Simulation summary

[DFT (PBEsol)] orthorhombic CaPd₂Al [Pmmn]: bulk resistivity at room temperature = 9.7 uOhm cm
[DFT (PBEsol)] orthorhombic ScPtNiCu [Pmmm]: bulk resistivity at room temperature = 15.4 uOhm cm
[r2SCAN meta-GGA] Ca2AgIn [Fm-3m]: bulk resistivity at room temperature = 19.8 uOhm cm
[r2SCAN meta-GGA] tetragonal HfPtPdZn [I-4m2]: bulk resistivity at room temperature = 40.3 uOhm cm
[DFT (PBEsol)] rhombohedral Sc₂SnC [R-3m]: bulk resistivity at room temperature = 22.5 uOhm cm
[DFT (PBEsol)] TiMo2RuN2 [Imm2]: bulk resistivity at room temperature = 78.2 uOhm cm
[r2SCAN meta-GGA] rhombohedral V₂CuC [R3m]: bulk resistivity at room temperature = 62.5 uOhm cm
[r2SCAN meta-GGA] monoclinic HfNbTi₂C₄ [P2/m]: bulk resistivity at room temperature = 17.1 uOhm cm
[r2SCAN meta-GGA] BaZn [Pm-3m]: bulk resistivity at room temperature = 26.3 uOhm cm
[DFT (PBEsol)] monoclinic ZrTaVSi₆ [P2]: bulk resistivity at room temperature = 18.1 uOhm cm
[DFT (PBEsol)] ScTiAl6 [P4/mmm]: bulk resistivity at room temperature = 10.8 uOhm cm
[DFT (PBEsol)] orthorhombic Cu₂Si [Immm]: bulk resistivity at room temperature = 8.8 uOhm cm